First-principles data

DFT (r2SCAN) run on Au7Hf2Y [P4/nmm, #129] finished: G = 49 GPa, elastic modulus (E) = 132 GPa
DFT (PBEsol) run on Pd16Se7 [I-43m, #217] finished: G = 32 GPa, elastic modulus (E) = 89 GPa